DFT results

Sr2ZnO3 in Pnma by r²SCAN shifted to the HSE06 gap -> refractive index n_a at 589 nm 1.92, refractive index along the b axis at 589 nm 1.94, n (E ∥ c, λ = 589 nm) 1.91
AcH3F6 in R3m by r²SCAN shifted to the HSE06 gap -> refractive index at 589 nm (E ⊥ c) 1.40, n (E ∥ c, λ = 589 nm) 1.39
Sr3Fe2O5 in Immm by r²SCAN+U shifted to the HSE06 gap -> refractive index n_a at 589 nm 2.37, refractive index along the b axis at 589 nm 2.10, n (E ∥ c, λ = 589 nm) 2.09
YAuS2 in C2/c by r²SCAN+rVV10 shifted to the HSE06 gap -> refractive index n for 589 nm light polarised at 15° to the c axis 2.56, refractive index along the b axis at 589 nm 2.62, refractive index at 589 nm for light polarized at 27° to a 2.96